DFT results

HSE06 predicts that CrB-type YGe has a DOS near EF (about ±0.2 eV) of 0.391 states/eV per atom and an average band velocity magnitude at EF of 5.771 10⁵ m/s.
r2SCAN predicts that SnCs2Cl2I2 [I4/mmm] ((100) in-plane biaxial strain of +1.6%) has an energy difference ΔE with respect to the unstrained lattice of 2.145 meV per atom and a mean in-plane stress (negative in compression) of 0.478 GPa.
PBEsol gives FeN4 [P-1] a DOS near EF (about ±0.4 eV) of 0.341 states/eV per atom, a spin polarisation near the Fermi level of -14.90 % and a highest spin magnetic moment among all atomic sites of 0.109 μ_B.
PBEsol predicts that 2-MnP4 has an enthalpy of formation of -0.48 eV atom⁻¹.